First-principles data

compound & symmetry & system & functional & mean atomic volume [Å³ per atom] \\
\hline
Pb4Zr2Sb2O13 & Imm2 & at 3 GPa & r2SCAN meta-GGA & 14.3 \\